When the recoil ejection of SiCl from the surface of p(2×2)-reconstructed Si(100) slab (initially adsorbate-free, tilted dimers) with HCl added at an areal density of 1.7 nm⁻² (SiCl with 3 Si-Si bonds to the surface given a translational kick straight out along the normal, its Si starting 1.94 Å under the highest atom, in a 1.18 nm² cell at 0 K) is calculated with r2SCAN (remark: Bader's method divides the host's own bonds unreliably), the Bader charge of the kicked Si (before the kick) is 0.67 e and the mean Bader charge of the Si bonded to it (before the kick) is 0.23 e.